Calculated properties

Within r²SCAN, Li7Rh [Fm-3m] is found to have a pressure coefficient of the highest zone-center phonon frequency of 16.03 cm⁻¹ per GPa, a Gruneisen parameter of the highest-frequency Gamma-point phonon of 0.92, a smallest zone-centre mode Grüneisen parameter γ$_i$ (ω > 50 cm⁻¹) of 0.11, a bulk modulus K under hydrostatic loading of 28 GPa and an ω$_{max}$(Γ) without LO-TO splitting of 478 cm⁻¹.